Simulation summary

2H-aluminum nitride, oxygen–germanium defect pair (O(N)–Ge(Al)), charge +1, spin 1/2, about Cs symmetry, nucleus: N with 1 Ge at 1.89 Å and 3 Al at 1.90 to 1.93 Å, 1.89 Å from the atom with the most spin, mean of 2 alike / r2SCAN on HSE06 geometries (remark: this charge is never the stable one) / quadrupole coupling eQVzz/h of ¹⁴N 1.90 MHz / net spin on the atom (in its Voronoi cell) 0.088 electrons